DFT results

[vdW-DF2] Y4AsN3 (Pm-3m): theoretical band gap = 0.00 eV
[DFT-HSE06] In3AlAs4 (P3m1), +0.75% biaxial strain in the (0001) plane: theoretical band gap = 0.79 eV
[M06-SX] tetragonal W2S (tungsten sulfide) (P4/nmm): theoretical band gap = 0.00 eV
[DFT-r2SCAN] orthorhombic SnInTlMgS4 (I222): theoretical band gap = 0.71 eV
[DFT-HSE06] tetragonal Ta2ZrVN4 (tantalum zirconium vanadium nitride) (P4mm) (remark: not the ground state; doubtful): theoretical band gap = 0.00 eV
[GW (G₀W₀@r²SCAN)] NaBO2 (Cc): theoretical band gap = 7.27 eV
[B1WC] wurtzite MgTe (P63mc), +1.5% biaxial strain in the (0001) plane: theoretical band gap = 3.18 eV; vs lab value: unstrained MgTe (β, wurtzite, P63mc): band gap 3.49 eV (direct)
[DFT-HSE06] orthorhombic PbSiO4 (P222_1): theoretical band gap = 3.04 eV
[DFT-PBEsol] trigonal ZnCsSbCl6 (P312): theoretical band gap = 3.31 eV
[HISS] tetragonal Ge13C (I-4m2), +2% (001) biaxial strain, out-of-plane dimension fixed (remark: doubtful): theoretical band gap = 0.33 eV
[MS1] cubic NaAu3SnTe4 (sodium gold tin telluride) (P-43m): theoretical band gap = 0.00 eV
[DFT-r2SCAN] rhombohedral Ag3SeF (R3), at the lattice parameters of Ag3SF: theoretical band gap = 0.70 eV